Simulation summary

With r2SCAN+rVV10, we obtain for a 5-layer stack of WSe2 in AbA CaC BcB CaC AbA stacking (stacking listed bottom to top, anions in uppercase) (remark: not checked against measurements) a mean electrostatic potential at the atomic positions in layer 2 referenced to that in layer 1 (bottom layer counted first) of 54.7 mV, a sheet density of electrons donated by layer 1 to layer 2 above of -1.50 ×10¹² cm⁻², a mean electrostatic potential at the atomic positions in layer 3 referenced to that in layer 2 (bottom layer counted first) of 48.1 mV, a sheet density of electrons donated by layer 2 to layer 3 above of -1.47 ×10¹² cm⁻², a mean electrostatic potential at the atomic positions in layer 4 referenced to that in layer 3 (bottom layer counted first) of -48.1 mV and a sheet density of electrons donated by layer 3 to layer 4 above of 1.47 ×10¹² cm⁻².
With r2SCAN-D4//ωB97X-D3(BJ), we obtain for the gas-phase dissociation nPrSH → CH3CH2CH2S + H (parent molecule: 1-propanethiol) (remark: not checked against measurements) a 0 K bond dissociation energy of 3.55 eV.
With ωB97M-V without VV10//ωB97X-D3(BJ), we obtain for gaseous InH3(NH3) (name: amminetrihydridoindium) (remark: not checked against measurements) a rotationally averaged electronic polarisability in the static limit of 8.30 Å^3.
Calculations on an O vacancy occupied by a single H atom in amorphous In-Ga-Zn-O (In:Ga:Zn = 1:1:4) (q = +1, H–In = 1.80 Å, H–Zn = 1.95 Å, nearest O at 2.60 Å from H) with r²SCAN (remark: a learned potential made the glass; this method's wavenumbers just missed their lab check) yield a highest harmonic wavenumber of H of 1518 cm⁻¹ and a net Bader charge of H of -0.41 e.
Calculations on the decomposition of surface-bound MoO(OH)Br2 to surface-bound MoO2Br2 and hydrogen adatom on Mo(110) with rev-vdW-DF2 yield a d(O–H) at the transition state for the bond being cleaved of 1.21 Å, an imaginary frequency of the transition state (magnitude, rigid slab) of 1307 cm⁻¹, a Q_ads^TS (Bader, net) of -2.17 e and a zero-point energy correction to the forward activation energy of -0.18 eV.
Calculations on an O atom (bonded to 3 In at 2.04 to 2.14 Å) in amorphous In-Ga-Zn oxide (In:Ga:Zn = 2:1:1) (defect-free, quenched sample 3) with HSE06 on r2SCAN geometries (remark: such values missed their lab check; a learned potential made the glass) yield a nuclear quadrupole coupling constant C_Q of ¹⁷O of 4.55 MHz.
Calculations on an isolated pair of neutral V and Tl atoms (lowest electronic state found, relative to the separate atoms) with scalar-relativistic r2SCAN (remark: not checked against measurements; r2SCAN's free V atom has a configuration that isn't the lowest in CCSD(T); lacks spin-orbit coupling, which matters here) yield a potential energy of interaction with the atoms 1.6 Å apart of 16.07 eV, a potential energy of interaction with the atoms 1.8 Å apart of 6.480 eV, a potential energy of interaction with the atoms 2 Å apart of 1.886 eV, a potential energy of interaction with the atoms 2.2 Å apart of -0.218 eV and a potential energy of interaction with the atoms 2.4 Å apart of -1.083 eV.
Calculations on interstitial H in amorphous In-Ga-Zn oxide (In:Ga:Zn = 2:1:3) (162-atom sample no. 1) with HSE06 + transition-state theory with r2SCAN prefactors (remark: a learned potential made the glass; the activation energy is too high, to judge by measurements) yield an activation energy Ea for diffusion of the defect with charge +1 between 100 and 400 °C of 1.36 eV and a log₁₀(D₀ / cm² s⁻¹) for charge state +1, 100–400 °C of -1.6.
With r2SCAN+rVV10, we obtain for the reaction Si-H* + PH2(tBu) → Si-PH2* + isobutane (PH2(tBu) = (tert-butyl)phosphine) on (110)-oriented silicon terminated with one hydrogen per topmost surface atom (in-plane cell area 1.25 nm²) (remark: this method missed its lab check on barriers; from a constrained structure, not a true saddle) an activation energy Ea referenced to the adsorbed state of 3.59 eV and an apparent barrier (transition state vs. separated reactants) of 3.29 eV.
With LAK + Boltzmann transport with a constant mean free path, we obtain for SrGe2 [#164] (crystal structure from r2SCAN) (remark: the same calculation in r2SCAN missed its lab check; the mean Hall coefficient's sign depends on the scattering that is assumed; so anisotropic that a polycrystal's value can lie far from the mean) an ordinary RH at 295 K (H ∥ a, low-field limit, negative if electron-like) of -8.16 ×10⁻¹⁰ m³/C, an ordinary weak-field Hall coefficient at 295 K with the field along the c axis (negative for electron-like carriers) of -42.3 ×10⁻¹⁰ m³/C and an ordinary RH at 295 K (low-field limit, directional average, negative if electron-like) of -19.5 ×10⁻¹⁰ m³/C.
With r2SCAN-D4//ωB97X-D3(BJ), we obtain for the insertion SiCl(CH3)3(g) + SiCl2(g) → CH3Si(CH3)2SiCl3(g) (remark: the same calculation in ωB97M-V missed its lab check on activation energies) a ΔH‡(298 K) relative to separated reactants on the singlet surface of 30.6 kJ/mol.
Calculations on LuRh3B2 [#191] (crystal structure from r2SCAN) with HSE yield a ρ₀λ product along a (constant mean free path approximation) of 31.1 ×10⁻¹⁶ Ω m², a product of bulk resistivity and electron mean free path for current along c, with constant mean free path of 5.69 ×10⁻¹⁶ Ω m² and a ρλ (constant λ, from direction-averaged σ) of 12.5 ×10⁻¹⁶ Ω m².
With optB88-vdW//r2SCAN+rVV10, we obtain for the reaction [C4H9O3P]H* + Mo(NtBu)2(NMe2)2 → [C4H9O3P]Mo(NtBu)2(NMe2)* + HNMe2 (Mo(NtBu)2(NMe2)2 = bis(tert-butylimido)bis(dimethylamido)molybdenum) at a full inhibitor layer of butylphosphonic acid (bound by BuPO3H2 + OH* → PC4H10O3* + H2O; 3.4 per nm²) on amorphous SiO2 surface bearing 4.1 OH groups per nm² (in-plane cell area 1.45 nm²) (remark: not checked against measurements; one patch of a glass that a learned potential made; the slab has a lower form) a ΔE_rxn (separated reactants → adsorbed products) of -1.37 eV and an overall energy change of reaction from isolated reactants to isolated products of -0.78 eV.
Calculations on tetrakis(dimethylamido)hafnium adsorbed on a full inhibitor layer of 2,2,6,6-tetramethyl-3,5-heptanedione (enol) (bound by Hthd + OH* → C11H19O2* + H2O; 1.7 per nm²) on amorphous HfO2 surface bearing 6.7 OH groups per nm² (in-plane cell area 1.19 nm²) with HSE06-D3(BJ)//r2SCAN+rVV10 (remark: not checked against measurements; one patch of a glass that a learned potential made) yield a non-dissociative adsorption energy (negative if bound) of -0.70 eV.
Calculations on the F–vacancy complex in Ir [#225] with RPBE on rescaled r2SCAN geometries (remark: not checked against measurements) yield a log10 of the vacancy concentration per host atom required to trap 50% of the F at 100 °C of -55.2, a log10 of the vacancy concentration per host atom required to trap 50% of the F at 400 °C of -31.3 and a log10 of the vacancy concentration per host atom required to trap 50% of the F at 800 °C of -20.3.
Calculations on a Si atom (bonded to 1 Si at 2.33 Å and 3 Ge at 2.41 to 2.42 Å; 2.4 Å into the Si0.25Ge0.75 from the interface) in a stack of SiO2 on unstrained Si0.25Ge0.75(001) with HSE (remark: one small model of the interface; the alloy is an ordered stand-in) yield a silicon partial atomic charge (IAO scheme, ground state) of 0.01 e.